DFT results

DFT (r2SCAN) gives Pt₂CoHf (space group I4/mmm, tetragonal) an electronic DOS in a window of about ±0.2 eV centered on the Fermi energy of 0.384 states/eV per atom, an average electron speed at the Fermi level of 5.219 10⁵ m/s, a spin polarization near EF of -9.81 % and a largest on-site spin moment of 1.824 μ_B.

hybrid DFT (HSE06) gives a sheet of SnGeTe3 (space group P-31m) (3 layers) an electronic DOS in a window of about ±0.2 eV centered on the Fermi energy of 0.294 states/eV per atom.